Calculated properties

* tetragonal Ti4FeCo intermetallic (P4/mmm, tetragonal): r²SCAN n(Ti 3d) per atom summed over filled states 3.0, band center ε_3d − EF of occupied Ti states -1.48 eV, n(Fe 3d) per atom summed over filled states 7.0, band center ε_3d − EF of occupied Fe states -1.78 eV, n(Co 3d) per atom summed over filled states 7.8, band center ε_3d − EF of occupied Co states -2.43 eV
* tetragonal Ba2Au4Sn3Bi intermetallic (P-4m2, tetragonal): r²SCAN n(Ba 5p) per atom summed over filled states 6.0, band center ε_5p − EF of occupied Ba states -13.78 eV, n(Au 5d) per atom summed over filled states 9.7, band center ε_5d − EF of occupied Au states -4.73 eV, n(Sn 5s) per atom summed over filled states 1.7, band center ε_5s − EF of occupied Sn states -7.26 eV
* orthorhombic LaGa4Al2 intermetallic (Immm, orthorhombic): r²SCAN n(Ga 4p) per atom summed over filled states 2.2, band center ε_4p − EF of occupied Ga states -3.53 eV, n(Al 3p) per atom summed over filled states 1.8, band center ε_3p − EF of occupied Al states -3.68 eV
* orthorhombic TaV4Ga3 intermetallic (Immm, orthorhombic): r²SCAN n(Ga 4p) per atom summed over filled states 2.4, band center ε_4p − EF of occupied Ga states -3.47 eV
* CuAlOTe (P4/nmm): r²SCAN n(Cu 3d) per atom summed over filled states 9.7, band center ε_3d − EF of occupied Cu states -3.45 eV, n(Al 3p) per atom summed over filled states 0.9, band center ε_3p − EF of occupied Al states -5.42 eV, n(O 2p) per atom summed over filled states 5.1, band center ε_2p − EF of occupied O states -7.23 eV
* C15 ScCo2: r²SCAN n(Sc 3d) per atom summed over filled states 2.0, band center ε_3d − EF of occupied Sc states -2.24 eV, n(Co 3d) per atom summed over filled states 7.8, band center ε_3d − EF of occupied Co states -2.46 eV
* cubic Ti17Al12 intermetallic (I-43m, cubic): r²SCAN n(Ti 3d) per atom summed over filled states 2.9, band center ε_3d − EF of occupied Ti states -1.31 eV, n(Al 3p) per atom summed over filled states 2.5, band center ε_3p − EF of occupied Al states -2.98 eV
* AgCd2IO6 (R3): r²SCAN n(Ag 4d) per atom summed over filled states 9.9, VBM-referenced center of mass of the occupied Ag 4d partial DOS -1.45 eV, n(Cd 4d) per atom summed over filled states 9.9, VBM-referenced center of mass of the occupied Cd 4d partial DOS -7.07 eV, n(I 5p) per atom summed over filled states 1.5, VBM-referenced center of mass of the occupied I 5p partial DOS -6.86 eV
* tetragonal Zr2IrGa8 intermetallic (P4/mmm, tetragonal): r²SCAN n(Ga 4p) per atom summed over filled states 2.0, band center ε_4p − EF of occupied Ga states -4.21 eV
* orthorhombic PdAu6Zn5 intermetallic (Cmmm, orthorhombic): r²SCAN n(Pd 4d) per atom summed over filled states 9.5, band center ε_4d − EF of occupied Pd states -2.71 eV, n(Au 5d) per atom summed over filled states 9.8, band center ε_5d − EF of occupied Au states -4.95 eV, n(Zn 3d) per atom summed over filled states 10, band center ε_3d − EF of occupied Zn states -7.78 eV
* orthorhombic HfCr2 intermetallic (Cmcm, orthorhombic): r²SCAN n(Hf 5d) per atom summed over filled states 3.1, band center ε_5d − EF of occupied Hf states -1.75 eV, n(Cr 3d) per atom summed over filled states 5.1, band center ε_3d − EF of occupied Cr states -1.84 eV
* monoclinic Ti3BTe (P2_1/m, monoclinic): r²SCAN n(Ti 3d) per atom summed over filled states 3.1, band center ε_3d − EF of occupied Ti states -1.58 eV, n(B 2p) per atom summed over filled states 2.7, band center ε_2p − EF of occupied B states -3.56 eV, n(Te 5s) per atom summed over filled states 1.6, band center ε_5s − EF of occupied Te states -13.16 eV
* rhombohedral uranium plutonium nitride UPuN2 (R-3m, rhombohedral): r²SCAN n(Pu 5f) per atom summed over filled states 5.2, band center ε_5f − EF of occupied Pu states -1.08 eV, n(N 2p) per atom summed over filled states 3.7, band center ε_2p − EF of occupied N states -3.58 eV
* tetragonal Pr2Fe2O3S2 (I4/mmm, tetragonal): r²SCAN n(S 3p) per atom summed over filled states 4.9, VBM-referenced center of mass of the occupied S 3p partial DOS -3.32 eV
* tetragonal gadolinium bismuth copper oxide GdBiCuO4 (I4mm, tetragonal): r2SCAN+U+rVV10 n(Bi 6p) per atom summed over filled states 1.4, VBM-referenced center of mass of the occupied Bi 6p partial DOS -3.78 eV, n(Cu 3d) per atom summed over filled states 9.2, VBM-referenced center of mass of the occupied Cu 3d partial DOS -3.95 eV, n(O 2p) per atom summed over filled states 5.0, VBM-referenced center of mass of the occupied O 2p partial DOS -2.50 eV
* tetragonal La2Pd3AgSn4 intermetallic (P-4m2, tetragonal): r²SCAN n(La 5d) per atom summed over filled states 2.1, band center ε_5d − EF of occupied La states -2.08 eV, n(La 4f) per atom summed over filled states 0.1, band center ε_4f − EF of occupied La states -1.56 eV, n(Pd 4d) per atom summed over filled states 9.3, band center ε_4d − EF of occupied Pd states -3.35 eV
* Rb2Bi2(SeO3)3F2 (Cm): r²SCAN n(Se 4p) per atom summed over filled states 2.1, VBM-referenced center of mass of the occupied Se 4p partial DOS -4.81 eV, n(O 2p) per atom summed over filled states 4.9, VBM-referenced center of mass of the occupied O 2p partial DOS -2.64 eV, n(F 2p) per atom summed over filled states 5.7, VBM-referenced center of mass of the occupied F 2p partial DOS -3.61 eV
* CaPd3Bi3 (C2/m): r²SCAN n(Pd 4d) per atom summed over filled states 9.4, band center ε_4d − EF of occupied Pd states -2.93 eV, n(Bi 6s) per atom summed over filled states 1.8, band center ε_6s − EF of occupied Bi states -11.03 eV, n(Bi 6p) per atom summed over filled states 3.4, band center ε_6p − EF of occupied Bi states -3.09 eV
* tetragonal Ba2SrAg2 intermetallic (P4/mbm, tetragonal): r²SCAN n(Ba 5p) per atom summed over filled states 6.0, band center ε_5p − EF of occupied Ba states -14.48 eV, n(Ag 4d) per atom summed over filled states 9.9, band center ε_4d − EF of occupied Ag states -4.95 eV
* tetragonal yttrium palladium platinum boride Y2Pd4Pt2B (I4/mmm, tetragonal): r²SCAN n(B 2p) per atom summed over filled states 2.5, band center ε_2p − EF of occupied B states -5.22 eV
* orthorhombic strontium zinc palladium oxide Sr2ZnPdO5 (Cmc2_1, orthorhombic): r²SCAN n(Zn 3d) per atom summed over filled states 9.9, VBM-referenced center of mass of the occupied Zn 3d partial DOS -4.84 eV, n(Pd 4d) per atom summed over filled states 8.0, VBM-referenced center of mass of the occupied Pd 4d partial DOS -3.88 eV, n(O 2p) per atom summed over filled states 5.1, VBM-referenced center of mass of the occupied O 2p partial DOS -2.40 eV
* triclinic rubidium mercury iron iodide RbHgFe2I8 (P1, triclinic): r2SCAN+U+rVV10 n(Rb 4p) per atom summed over filled states 6.0, VBM-referenced center of mass of the occupied Rb 4p partial DOS -10.02 eV, n(Hg 5d) per atom summed over filled states 10, VBM-referenced center of mass of the occupied Hg 5d partial DOS -6.41 eV, n(Fe 3d) per atom summed over filled states 6.2, VBM-referenced center of mass of the occupied Fe 3d partial DOS -4.66 eV
* cubic mercury cadmium telluride HgCd7Te8 (F-43m, cubic): r2SCAN+rVV10 n(Hg 5d) per atom summed over filled states 10, VBM-referenced center of mass of the occupied Hg 5d partial DOS -6.63 eV, n(Cd 4d) per atom summed over filled states 10, VBM-referenced center of mass of the occupied Cd 4d partial DOS -8.37 eV, n(Te 5s) per atom summed over filled states 1.9, VBM-referenced center of mass of the occupied Te 5s partial DOS -10.86 eV
* cubic ScNiRhIn intermetallic (F-43m, cubic): r²SCAN n(Sc 3d) per atom summed over filled states 1.8, band center ε_3d − EF of occupied Sc states -2.51 eV, n(Ni 3d) per atom summed over filled states 8.9, band center ε_3d − EF of occupied Ni states -2.04 eV, n(Rh 4d) per atom summed over filled states 8.5, band center ε_4d − EF of occupied Rh states -2.66 eV
* Ba2PdZn3Ga4 (P-4m2): r²SCAN n(Ba 5p) per atom summed over filled states 6.0, band center ε_5p − EF of occupied Ba states -13.40 eV, n(Pd 4d) per atom summed over filled states 9.4, band center ε_4d − EF of occupied Pd states -3.15 eV, n(Zn 3d) per atom summed over filled states 10, band center ε_3d − EF of occupied Zn states -7.34 eV
* rhombohedral lanthanum tin telluride La2SnTe (R-3m, rhombohedral): r2SCAN+rVV10 n(La 5d) per atom summed over filled states 2.0, band center ε_5d − EF of occupied La states -1.94 eV, n(La 4f) per atom summed over filled states 0.1, band center ε_4f − EF of occupied La states -1.31 eV, n(Sn 5s) per atom summed over filled states 1.4, band center ε_5s − EF of occupied Sn states -6.38 eV
* orthorhombic Ti6Zn5In intermetallic (Immm, orthorhombic): r²SCAN n(In 5p) per atom summed over filled states 3.1, band center ε_5p − EF of occupied In states -2.89 eV
* monoclinic Ag6Au3Sn intermetallic (P2_1/m, monoclinic): r²SCAN n(Ag 4d) per atom summed over filled states 9.9, band center ε_4d − EF of occupied Ag states -4.84 eV, n(Au 5d) per atom summed over filled states 9.8, band center ε_5d − EF of occupied Au states -4.28 eV, n(Sn 5s) per atom summed over filled states 1.7, band center ε_5s − EF of occupied Sn states -7.30 eV
* triclinic potassium calcium cobalt chloride KCaCo2Cl8 (P-1, triclinic): r2SCAN+U+rVV10 n(K 3p) per atom summed over filled states 6.0, VBM-referenced center of mass of the occupied K 3p partial DOS -12.09 eV, n(Co 3d) per atom summed over filled states 7.1, VBM-referenced center of mass of the occupied Co 3d partial DOS -3.49 eV, n(Cl 3p) per atom summed over filled states 5.6, VBM-referenced center of mass of the occupied Cl 3p partial DOS -1.88 eV
* monoclinic Cu3GeBr2F6 (C2/m, monoclinic): r2SCAN+U n(Br 4p) per atom summed over filled states 5.4, band center ε_4p − EF of occupied Br states -3.23 eV, n(F 2p) per atom summed over filled states 5.6, band center ε_2p − EF of occupied F states -4.91 eV
* tetragonal Ba2ScPd4Sn3 intermetallic (P-4m2, tetragonal): r²SCAN n(Sn 5s) per atom summed over filled states 1.5, band center ε_5s − EF of occupied Sn states -7.44 eV, n(Sn 5p) per atom summed over filled states 3.1, band center ε_5p − EF of occupied Sn states -2.45 eV
* monoclinic CsCrP2O2Se4S (C2, monoclinic): r2SCAN+rVV10 n(O 2p) per atom summed over filled states 4.9, VBM-referenced center of mass of the occupied O 2p partial DOS -5.73 eV, n(Se 4p) per atom summed over filled states 4.2, VBM-referenced center of mass of the occupied Se 4p partial DOS -3.49 eV, n(S 3p) per atom summed over filled states 4.5, VBM-referenced center of mass of the occupied S 3p partial DOS -3.39 eV